## an O vacancy with added 2 F near the interface of Al2O3 on Ga-terminated GaAs(001), 0.1 Å into the amorphous Al2O3 from interface 1, the upper cation-terminated (001) face of GaAs against Al2O3
HISS results
remark: one site in one model; includes a wider rearrangement of the stack; a lower structure may be missing; not checked against measurements
Eb relative to 2 isolated F atoms (Eb > 0 if bound), EF at the valence band maximum of GaAs: 7.15 eV
energy to remove 2 F atoms to the free-atom limit, Fermi level at the GaAs midgap: 8.77 eV

## an O vacancy with added 2 F near the interface of orthorhombic HfO2(100) on amorphous SiO2, 0.3 Å into the orthorhombic HfO2 from interface 1
HISS results
remark: one site in one model; includes a wider rearrangement of the stack; not checked against measurements
Eb relative to 2 free F atoms (positive if bound), at fixed charge q = +1: 8.89 eV